Computed values

Crystal	Space group	System	Theory	Remark	Result
K2TlPO4	Imm2	-	DFT-HSE06	-	unit-cell parameter a 5.716 Å; lattice parameter b 8.188 Å; cell length c 6.068 Å; D<sub>calc</sub> 4.415 g cm⁻³; average nearest-neighbor distance 1.930 Å; minimum distance between any two atoms 1.538 Å
ytterbium cobalt nickel silicide (YbCoNiSi<sub>2</sub>)	F222	-	DFT-r2SCAN	doubtful	density of states within about 0.4 eV of the Fermi energy 0.459 states/eV per atom; energy relative to the composition-weighted average of YbNi<sub>2</sub>Si<sub>2</sub> and YbCo<sub>2</sub>Si<sub>2</sub> in their I4/mmm forms 4.810 meV per atom
Pb<sub>7</sub>S<sub>3</sub>Se<sub>4</sub>	C2/m	phosphorus at the sulfur position (PS) (site 1 of 2), sublattice concentration 1/9	DFT (LDA)	doubtful	ΔE<sub>sub</sub> 1.83 eV
ruthenium tungsten oxide (RuWO<sub>5</sub>)	Pmma	(100) slab, 3.8 Å thick layer	DFT-r2SCAN	-	surface energy per unit area 0.73 J/m2
GeAs<sub>2</sub>Te<sub>4</sub>	R-3m	isolated sheet, 2 layers thick	r2SCAN+rVV10	-	average nearest-neighbor distance 2.869 Å; separation of the outermost nuclei along the surface normal 23.81 Å; average layer spacing d<sub>avg</sub> 13.48 Å
Y<sub>3</sub>Fe<sub>2</sub>Co<sub>6</sub>Ni intermetallic	C2/m	neutral antisite yttrium on the cobalt sublattice (YCo), 36-atom host supercell, chemical potentials taken from the elemental phases	DFT-PBEsol	doubtful: it relaxed to a cell whose proportions differ from the given one's by over 8%	formation energy 1.97 eV
Sc<sub>4</sub>AsTe<sub>3</sub>	I4/mmm	phosphorus at the tellurium position (PTe) (site 1 of 2), sublattice concentration 1/12	DFT-HSE06	-	density of states within about 0.4 eV of the Fermi energy 0.421 states/eV per atom
CrW<sub>5</sub>Pt<sub>2</sub> intermetallic	P-4m2	-	DFT-HSE06	-	net spin moment 0.39 μB/atom